{"compound": "self-trapped holes (a peroxide at charge +2) in amorphous In-Ga-Zn oxide (In:Ga:Zn = 2:1:1)", "system": "on atoms within a few Å of an O site at the top of the valence band, originally bonded to Zn at 1.90 Å, Ga at 1.97 Å, In at 2.05 Å", "method": "HISS", "remark": "a learned potential made the glass; not checked against measurements, and a related check on crystals missed; one site in one model", "(0/+2) CTL below the CBM [eV]": 1.97, "(0/+2) CTL above the VBM [eV]": 1.39}
{"compound": "substitutional N on the O site in amorphous In-Zn-O (In:Zn = 5:1)", "system": "O site, d(In–O) = 2.04, 2.07, 2.11 Å in the defect-free cell", "method": "HISS", "remark": "a learned potential made the glass; not checked against measurements, and a related check on crystals missed; one site in one model", "(-1/+1) CTL below the CBM [eV]": 0.25, "(-1/+1) CTL above the VBM [eV]": 2.50}
{"compound": "one N atom replacing one O atom in amorphous In-Ga-Zn oxide (In:Ga:Zn atomic ratio 1:1:4)", "system": "O site originally coordinated by two Zn at 1.90 and 1.91 Å and one In at 2.07 Å", "method": "hybrid DFT (HSE06)", "remark": "a learned potential made the glass; not checked against measurements, and a related check on crystals missed; a single hole may be bound too weakly; one site in one model; may include the glass's own relaxation", "(-1/0) CTL below the CBM [eV]": 0.73, "acceptor ionization energy (-1/0) [eV]": 1.68}
{"compound": "one N atom replacing one O atom in amorphous In-Ga-Zn oxide (In:Ga:Zn atomic ratio 1:1:2)", "system": "nearest neighbors of the original O atom: In (2.04 Å), Zn (2.07 Å), Zn (2.10 Å), In (2.17 Å)", "method": "DFT (r2SCAN)", "remark": "a learned potential made the glass; not checked against measurements, and a related check on crystals missed; the RPA puts such levels lower in energy; one site in one model", "(-1/+1) CTL below the CBM [eV]": 0.54}
{"compound": "oxygen interstitial defect in amorphous In-Ga-Zn oxide of metal composition In:Ga:Zn = 2:1:2", "system": "at a site where it rests at charge 0 as a peroxide ion, with O bonded to Ga at 2.12 Å, In at 2.23 Å, and O bonded to Ga at 1.94 Å, Zn at 1.97 Å", "method": "HISS", "remark": "a learned potential made the glass; not checked against measurements, and a related check on crystals missed; one site in one model", "(-2/0) CTL below the CBM [eV]": 1.07, "(-2/0) CTL above the VBM [eV]": 2.24}
{"compound": "one N atom replacing one O atom in amorphous In-Ga-Zn oxide (In:Ga:Zn atomic ratio 3:2:1)", "system": "oxygen position formerly bound to one gallium (2.00 Å) and three indium atoms (2.15, 2.17, 2.23 Å)", "method": "DFT (r2SCAN)", "remark": "a learned potential made the glass; not checked against measurements, and a related check on crystals missed; a single hole may be bound too weakly; one site in one model", "donor ionization energy (0/+1) [eV]": 0.75, "(-1/0) CTL below the CBM [eV]": 0.56, "(0/+1) CTL above the VBM [eV]": 0.36, "acceptor ionization energy (-1/0) [eV]": 0.55}
{"compound": "substitutional N on the O site in amorphous In-Zn-O (In:Zn = 2:1)", "system": "O site originally coordinated by four In atoms at 2.05, 2.10, 2.20 and 2.34 Å", "method": "DFT (r2SCAN)", "remark": "a learned potential made the glass; not checked against measurements, and a related check on crystals missed; a single hole may be bound too weakly; one site in one model", "donor ionization energy (0/+1) [eV]": -0.48, "(0/+1) CTL above the VBM [eV]": 1.31}
{"compound": "Pd on N's site in free-standing monolayer h-BN", "method": "rev-vdW-DF2", "remark": "the conduction band edge is a weakly bound state; such values missed their lab check", "donor ionization energy (0/+1) [eV]": 2.82, "(-1/0) CTL below the CBM [eV]": 0.42}
{"compound": "O vacancy in low-density a-InGaZnO4 (density 5.53 g/cm³)", "system": "mean over samples", "method": "HSE06 (relaxed in HSE06)", "remark": "a learned potential made the glass; not checked against measurements; the RPA puts such levels lower in energy", "energy separation EC − ET for the +2/0 transition between the lowest-energy sites of the two charge states [eV]": 0.05}
{"compound": "substitutional N on the O site in amorphous In-Ga-O (In:Ga = 2:1)", "system": "O site with d(O–Ga) = 1.81 Å and d(O–In) = 2.14, 2.28 Å in the defect-free cell", "method": "HISS", "remark": "a learned potential made the glass; not checked against measurements, and a related check on crystals missed; a single hole may be bound too weakly; one site in one model", "donor ionization energy (0/+1) [eV]": 1.54, "(-1/0) CTL below the CBM [eV]": 0.62, "(0/+1) CTL above the VBM [eV]": 2.05, "acceptor ionization energy (-1/0) [eV]": 2.97}
{"compound": "O-site vacancy in 1:1 Ga:Zn amorphous oxide (cation atomic ratio)", "system": "site-averaged value", "method": "DFT (r2SCAN)", "remark": "a learned potential made the glass; not checked against measurements; the RPA puts such levels lower in energy", "(0/+2) CTL below the CBM [eV]": 0.16, "(+2/0) charge transition level below the conduction band minimum, after any downhill hop in each charge state [eV]": -0.05, "ε(+2/0) below the CBM, with both charge states at the same site [eV]": 0.39}
{"compound": "interstitial hydrogen in amorphous indium zinc oxide (In:Zn = 1:2)", "system": "mean over samples", "method": "HISS", "remark": "a learned potential made the glass; not checked against measurements", "E_CBM − ε(+1/-1) for the lowest-energy site at each q (hydride only at q = -1) [eV]": -0.74}
{"compound": "interstitial oxygen in amorphous gallium zinc oxide (Ga:Zn = 1:2)", "system": "site that forms a peroxide in charge state 0, with one O bonded to Ga at 1.89 Å and Zn at 2.03 Å and the other to Zn at 2.05, 2.23 and 2.24 Å", "method": "DFT (r2SCAN)", "remark": "a learned potential made the glass; not checked against measurements, and a related check on crystals missed; the RPA puts such levels lower in energy; one site in one model", "(-2/0) CTL below the CBM [eV]": 1.13}
{"compound": "self-trapped holes (a peroxide at charge +2) in amorphous Ga-Zn oxide (Ga:Zn = 2:1)", "system": "on atoms within a few Å of an O site at the top of the valence band, originally bonded to Zn at 1.81 Å, Zn at 1.84 Å, Zn at 1.91 Å", "method": "DD-PBE0", "remark": "a learned potential made the glass; not checked against measurements, and a related check on crystals missed; one site in one model", "(0/+2) CTL below the CBM [eV]": 2.81, "(0/+2) CTL above the VBM [eV]": 1.27}
{"compound": "oxygen vacancy in amorphous In–Ga–Zn–O (In:Ga:Zn = 2:1:3)", "system": "N = 162 atoms, sample 1", "method": "DFT (r2SCAN)", "remark": "a learned potential made the glass; not checked against measurements; the RPA puts such levels lower in energy; the neutral vacancy may ionise in a larger cell", "energy separation EC − ET for the +2/0 transition between the lowest-energy sites of the two charge states [eV]": -0.69}
{"compound": "one F atom replacing one O atom in amorphous In-Ga-Zn oxide (In:Ga:Zn atomic ratio 1:3:6)", "system": "oxygen position formerly bound to one gallium (1.84 Å) and three zinc atoms (1.99, 2.01, 2.07 Å)", "method": "DFT (r2SCAN)", "remark": "a learned potential made the glass; not checked against measurements; one site in one model; in a larger cell the conduction band may take its electrons", "(-1/+1) CTL below the CBM [eV]": -0.71}
{"compound": "one Cl atom replacing one O atom in amorphous In-Ga-Zn oxide (In:Ga:Zn atomic ratio 1:4:1)", "system": "O site, d(Ga–O) = 1.90, 1.90, 1.92 Å in the defect-free cell", "method": "HSE06 (relaxed in HSE06)", "remark": "a learned potential made the glass; not checked against measurements; one site in one model; may include the glass's own relaxation; includes a lasting rearrangement of the glass", "(-1/+1) CTL below the CBM [eV]": -0.20}
{"compound": "hydrogen interstitial defect in amorphous In-Ga-Zn oxide of metal composition In:Ga:Zn = 5:1:6", "system": "mean over samples", "method": "HISS", "remark": "a learned potential made the glass; not checked against measurements; some of its traps are shallow in r2SCAN, and may ionise in a larger cell", "energy separation EC − ET for the +1/-1 transition between the lowest-energy sites of the two charge states [eV]": -0.42}
{"compound": "substitutional N on the O site in amorphous In-Ga-O (In:Ga = 1:1)", "system": "O site originally coordinated by two Ga at 1.88 and 1.93 Å and one In at 2.17 Å", "method": "hybrid DFT (HSE06)", "remark": "a learned potential made the glass; not checked against measurements, and a related check on crystals missed; a single hole may be bound too weakly; one site in one model", "donor ionization energy (0/+1) [eV]": 0.37, "(-1/0) CTL below the CBM [eV]": 0.84, "(0/+1) CTL above the VBM [eV]": 2.46, "acceptor ionization energy (-1/0) [eV]": 2.00}
{"compound": "(O2)_i in amorphous In–Ga–Zn–O (In:Ga:Zn = 1:2:1)", "system": "adjacent to a void, where the charge 0 state is a triplet O2 molecule with no metal bound to either O", "method": "DD-PBE0", "remark": "a learned potential made the glass; not checked against measurements, and a related check on crystals missed; one site in one model; includes a lasting rearrangement of the glass", "(-2/0) CTL below the CBM [eV]": 1.30, "(-2/-1) CTL below the CBM [eV]": 1.39}
{"compound": "one N atom replacing one O atom in amorphous In-Ga-Zn oxide (In:Ga:Zn atomic ratio 3:1:2)", "system": "original local environment of the O site: 1 Ga at 1.88 Å, 1 Zn at 1.98 Å, 2 In at 2.11 and 2.27 Å", "method": "hybrid DFT (HSE06)", "remark": "a learned potential made the glass; not checked against measurements, and a related check on crystals missed; a single hole may be bound too weakly; one site in one model; may include the glass's own relaxation; a lower form of another sort isn't counted", "donor ionization energy (0/+1) [eV]": 0.40, "(-1/0) CTL below the CBM [eV]": 1.41, "(0/+1) CTL above the VBM [eV]": 1.75, "acceptor ionization energy (-1/0) [eV]": 0.74}
{"compound": "one N atom replacing one O atom in amorphous In-Ga-Zn oxide (In:Ga:Zn atomic ratio 2:2:1)", "system": "O site with d(O–Ga) = 1.79 Å and d(O–In) = 2.10, 2.12 Å in the defect-free cell", "method": "HISS", "remark": "a learned potential made the glass; not checked against measurements, and a related check on crystals missed; a single hole may be bound too weakly; one site in one model", "donor ionization energy (0/+1) [eV]": 2.48, "(-1/0) CTL below the CBM [eV]": 0.70, "(0/+1) CTL above the VBM [eV]": 1.17, "acceptor ionization energy (-1/0) [eV]": 2.95}
{"compound": "an O vacancy in amorphous Ga2O3", "system": "180-atom sample no. 5", "method": "HSE06 (relaxed in HSE06)", "remark": "a learned potential made the glass; not checked against measurements; the RPA puts such levels lower in energy; corrected for the glass's own relaxation", "energy separation EC − ET for the +2/0 transition between the lowest-energy sites of the two charge states [eV]": 0.23}
{"compound": "N on O's site in amorphous In-Ga-Zn oxide (In:Ga:Zn = 4:1:1)", "system": "at an O site originally bonded to In at 2.12 Å, In at 2.15 Å, In at 2.17 Å, In at 2.20 Å", "method": "DD-PBE0", "remark": "a learned potential made the glass; not checked against measurements, and a related check on crystals missed; one site in one model", "(-1/+1) CTL below the CBM [eV]": 0.96, "(-1/+1) CTL above the VBM [eV]": 1.90}